Computed values

r2SCAN and r2SCAN+rVV10 gives Pt2SnSe6 (C2/m) an electronic part of the relative permittivity (ε_el) of 12.6, a phonon contribution to the static permittivity of 2.97, a n of 3.55, a n_max − n_min of 0.871, a reflectance in the transparent region below the gap of 0.314 and a clamped-ion polarisability of 40.1 Å³ per formula unit.